HSE06 hybrid DFT predicts that Ta on Ga's site in zinc-blende GaAs in F-43m (neutral, 2 unpaired electrons) (remark: from a small supercell, whose images affect the defect strongly) has a Ta–As distance to the 4 nearest As neighbors of 2.52 Å and a stretching force constant between tantalum and each of its 4 nearest arsenic atoms of 9.4 eV/Å².
LAK with a full core hole on r2SCAN geometries gives an O atom (neighbours In at 2.04 Å (which has 5 O), In at 2.05 Å (5 O), In at 2.14 Å (5 O)) in amorphous In2O3 (defect-free, quenched sample 2, 1 eV broadening, energy scale calibrated to ZnO's measured peak) (remark: not checked against measurements; a learned potential made the glass) a cross section at the 1st of 3 maxima in the O K-edge NEXAFS spectrum of 1.01 Mb, a maximum cross-section σ_max of O K-edge absorption peak 2 of 3 of 0.77 Mb and an O K-edge NEXAFS cross section at the 3rd of 3 maxima of 0.54 Mb.
RPBE on r2SCAN+rVV10 geometries predicts that a ferroelectric o-phase (Pca21) Hf0.5Zr0.5O2 (111) layer between two grounded Ru (0001) contacts (6 cation planes thick, ordered alloy, hcp Ru strained to fit the film, abrupt single-domain model, polarization counted from cubic fluorite, with 1/4 O added for each outermost cation at its top interface) (remark: not checked against measurements; such voltages were far off in lab checks, mostly with the wrong sign) has an internal bias voltage at zero displacement field (top minus bottom electron barrier height) of 0.00 V.
r2SCAN meta-GGA predicts that an O atom (bonded to 1 In and 3 Zn; 3.03 Å from the defect) at an O vacancy holding one H (charge -1; as H on metal; the missing O was bonded to 3 In; nearest metals In at 1.6 Å, In at 1.9 Å, In at 2.1 Å, Zn at 3.0 Å and Zn at 3.3 Å) in amorphous InGaZnO4 with a low mass density of 4.75 g cm⁻³ (remark: not checked against measurements; a learned potential made the glass; it may ionize in a larger cell; metals trap two of the electrons, and in HSE06 such forms are almost never as stable as charge +1; without the cell's charged background, about 0.2 eV higher per unit of positive charge; with the core hole its sign may differ) has an O 1s binding energy shift in the initial-state approximation, relative to the O mean in the pristine film of -0.12 eV and an initial-state chemical shift of the O 1s XPS binding energy from the same atom's defect-free value of -0.33 eV.
CCSD(T)//ωB97X-D3(BJ) predicts that the gas-phase ion-pair formation e⁻ + mmp → CH3OCH2C(O)CH3⁺ + CH3⁻ + e⁻ (parent molecule: 1-methoxy-2-methyl-2-propoxyl radical) (remark: not checked against measurements) has a thermodynamic threshold (T = 0 K) of 9.21 eV.
r2SCAN+rVV10 gives one CH4 molecule in hydrogen-free a-SiOC containing 9 at.% carbon (Si42C10O64 cell) (saddle point at the diffusion bottleneck in one simulation cell, ring of 10 Si + 1 C + 9 O, center 2.34 Å from the nearest unperturbed host atom, closest contact d(H–O) = 2.04 Å) (remark: the glass is a bond-switching model) a harmonic wavenumber ν̃ of the 7th highest guest mode in a rigid glass matrix of 1360 cm-1, a harmonic wavenumber ν̃ of the 8th highest guest mode in a rigid glass matrix of 1350 cm-1, a harmonic wavenumber ν̃ of the 9th highest guest mode in a rigid glass matrix of 1310 cm-1, a harmonic wavenumber ν̃ of the 10th highest guest mode in a rigid glass matrix of 520 cm-1, a harmonic wavenumber ν̃ of the 11th highest guest mode in a rigid glass matrix of 480 cm-1 and a harmonic wavenumber ν̃ of the 12th highest guest mode in a rigid glass matrix of 410 cm-1.
RPBE//rev-vdW-DF2 gives the reaction HF* + O* → OH* + F* on W(110) (remark: not checked against measurements) a ΔEr (each adsorbed species calculated separately) of -0.15 eV.
transition-state theory on r2SCAN+rVV10 gives the reaction O-H* + CoCp2 → O-Co(C5H5)* + CpH (CoCp2 = bis(cyclopentadienyl)cobalt) at a full inhibitor layer of bis(dimethylamino)dimethylsilane (bound by SiMe2(NMe2)2 + H* → SiC4H12N* + C2H7N; 2.1 per nm²), less one molecule per cell, on amorphous SiO2 with 4.1 OH per nm² (1.45 nm² cell, gas at 10 Pa) (remark: not checked against measurements; one patch of a glass that a learned potential made; the reference layer relaxed to a lower form; the slab has a lower form; with estimated vibrations) an Arrhenius activation energy for desorption of the gaseous product at 250 °C of 0.82 eV, a log10(ν_des / s⁻¹) of the gaseous product at 250 °C of 18.7 and a lg(k_des/s⁻¹) for gaseous product desorption, T = 250 °C of 10.8.